DFT results

Formula, Space group, Case, Functional, Remark, Calculated band-gap energy [eV]
BaAs3, C2/m, "+1.6% biaxial strain in the (001) plane, other dimensions held", PBEsol, -, 0.00
CsRbLiInH6, P3m1, +0.8% biaxial strain in the (0001) plane, HISS+SOC, -, 2.95
Pt4Al3Ge, Pm, -, HSE06, doubtful: it relaxed to a cell whose proportions differ from the given one's by over 8%, 0.00
PbSiC3, R-3m, -, optB88-vdW, -, 0.00
LiAgO2, C2/c, -, GW (G0W0@r2SCAN), -, 2.62
RhCu2Ga, P4/mmm, -, r2SCAN+SOC, -, 0.00
Mo2WSe6, Cm, at 1.5 GPa, r2SCAN+D3(BJ), -, 0.95
MgZn3S2Se2, R-3m, on the lattice of MgCd3S2Se2, PBEsol, -, 0.00